Simulation summary

crystal  system  theory  atoms-in-molecules (AIM) charge of the reacting Cu atom at the transition state [e]  atoms-in-molecules (AIM) charge of the reacting C atom at the transition state [e]  atoms-in-molecules (AIM) charge of the reacting H atom at the transition state [e]
bare Cu(111) surface  reaction EtOH → C2H5O* + H* (by C-H scission; EtOH = ethanol), 0.88 nm² of surface per supercell  r2SCAN+rVV10  0.13  0.55  -0.23